Q: What does PBEsol0 give for ZrHf2GeSi2N8 (C2, #5) (remark: doubtful: it includes the strain energy of another functional's geometry)?
A: The ΔE_mix vs. I212121 HfGeSiN4 and I212121 HfZrSiN4 is 43.46 meV atom⁻¹.